Within HSE06-D3(BJ)//r2SCAN+rVV10, the reaction Zr* + 4 F* + 3 SiI4(g) → ZrFI3(g) + 3 SiFI3(g) at the added Zr atom (originally bonded to 6 F) on β-ZrF₄(100) with one added ZrF₄ unit (cell area 1.54 nm²) (remark: r2SCAN+rVV10 missed its lab check on which materials etch) is found to have an overall reaction energy, normalized per atom removed of 1.13 eV. Within HSE06-D3(BJ)//r2SCAN+rVV10, the reaction Sn* + 4 F* + 4 H2O(g) → Sn vacancy + Sn(OH)4(g) + 4 HF(g) at a top Sn atom (originally bonded to 6 F) on SnF₄(001) (cell area 1.65 nm²) (remark: r2SCAN+rVV10 missed its lab check on which materials etch) is found to have an overall reaction energy, normalized per atom removed of 5.04 eV.